{"formula": "cluster of 6 Pt atoms on graphene", "case": "unreacted with the surface", "xc": "rev-vdW-DF2", "remark": "the same calculation in r2SCAN+rVV10 missed its lab check; the flat form isn't level", "energy of the heaped or upright form less the flat-lying form [eV]": -1.81}
{"formula": "alpha-Al2O3", "sg": "R-3c", "case": "Pt on Al's site, in the growth that favours it most, with chemical potentials relative to the elements of 0 eV for Pt and -6.62 eV for Al", "xc": "r²SCAN with HSE06 band edges", "remark": "not converged with the cell's size; the defect may not keep this charge in a larger cell; an unsure finite-size correction; not checked against measurements", "E_f(q = +3, E_F = E_VBM) [eV]": -2.02}